Computed values

When Li5Ni (P-62m) is calculated with LDA, the heat of formation is 0.08 eV per atom. When HfFe4Pd (F-43m) is calculated with r²SCAN, the heat of formation is -0.18 eV per atom. When CsYSTe (R3m) is calculated with HSE, the heat of formation is -1.79 eV per atom. When CaY4Se7 (Cm) is calculated with mBEEF, the harmonic mean of the directional hole effective masses is 0.590 m0.